the reaction CH2CNHC* → CH2CNC* + H* on Rh(111) was studied in r2SCAN+rVV10//rev-vdW-DF2 (remark: not checked against measurements; the slab's lower magnetic state isn't used), where its ΔE_rxn (species adsorbed separately) equals -0.09 eV.